Calculated properties

## Lu2NbVO8 in #119
WC results
electron effective mass m*: 1.28 m₀

## Pb5SSe2Te2 in I4mm
HSE results
cell length a: 4.443 angstrom
c: 31.87 angstrom
mass density: 7.817 g/cm3
mean nearest-neighbour distance: 2.966 angstrom
closest atom–atom distance: 2.819 angstrom

## cubic BaZrO3, bromine replacing oxygen, 1 in 24
HSE results
remark: doubtful
total spin magnetic moment of the cell: 1 μB

## YPd3Au4 (100) in #139, 10.2 Å film
MACE-MPA-0 (machine-learned potential) results
surface energy γ: 1.08 J/m²

## AuGa in Pnma, (100) surface, 9.1 Å film
r²SCAN results
electron work function: 4.38 eV

## Ti3VN4 in #65, neutral vanadium vacancy, 32-atom cell
mBEEF results
N(E) within ~0.4 eV of EF: 0.434 states/eV per atom

## Ca4AuSnN2 in Amm2, (110) surface, 4.3 Å film
HSE results
N(E) within ~0.2 eV of EF: 0.354 states/eV per atom

## Ca3Pd2Sn3 (010) in #12, 4.6 Å film
HSE results
electron work function: 3.40 eV

## NbMn4P2 (100) in #136, 10.0 Å film
r²SCAN results
N(E) within ~0.2 eV of EF: 0.610 states/eV per atom
spin polarisation in the vicinity of the Fermi level: -9.94 %
maximum spin magnetic moment on a single atom: 4.161 μB

## Rh8Cu in I4/mmm, (110) surface, 11.3 Å film
mBEEF results
N(E) within ~0.2 eV of EF: 1.514 states/eV per atom

## Ga7NP2As4 in #1, neutral gallium vacancy (site 4 of 7), 28-atom cell
r2SCAN+D3(BJ)-ATM results
calculated occupied-unoccupied gap: 0.000 eV

## Fe2IrCo2NiGa2 in P-4m2
GGA-PBEsol results
cell length a: 3.827 angstrom
c: 6.483 angstrom